Calculated properties

Compound, Space group, Case, Theory, Remark, ⁶⁷Zn quadrupolar coupling constant CQ [MHz], Spin-up minus spin-down electron count in the atom's Voronoi cell [electrons]
monoclinic IGZO, "P2/m, no. 10", "Se atom occupying an O lattice site (Se_O), Ga and Zn ordered in rows, charge +1, spin 1/2, on the O site with 2 Ga and 2 Zn at a mean 2.03 Å, about Cs symmetry, nucleus: Zn with 4 O at 1.90 to 2.03 Å and 1 Se at 2.51 Å, 2.51 Å from the atom with the most spin", PBEsol on HSE06 geometries, this charge is never the stable one, -9.19, 0.058
zinc(II) oxide, -, "C atom occupying an O lattice site (C_O), charge -1, spin 1/2, about C1 symmetry, nucleus: Zn with 1 C at 1.97 Å and 3 O at 2.00 to 2.04 Å, 1.97 Å from the atom with the most spin", PBEsol on HSE06 geometries, -, -13.2, 0.057